HSE06 on r²SCAN geometries gives an In atom (bonded to 5 O; 3.65 Å from the defect) at interstitial H (charge +1; as a hydroxyl; nearest metals In at 2.6 Å, Ga at 2.7 Å, Zn at 2.7 Å, Zn at 2.8 Å and Ga at 3.0 Å) in non-crystalline InGaZnO4 (remark: such values missed their lab check, which had only other elements; a learned potential made the glass; the sign means little, as η is near 1) a ¹¹⁵In NQCC (C_Q) of 150 MHz.